First-principles data

r2SCAN+U predicts that Br7Pu2Rb2 (Cmmm) has a zz component of the Rb electric-field-gradient tensor in its principal axis system of 4.20 ×10²¹ V/m², a ηQ(Rb) of 0.08, a magnitude of e²qQ/h at the Rb site of 13.6 MHz and a highest Rb NQR frequency of 6.79 MHz.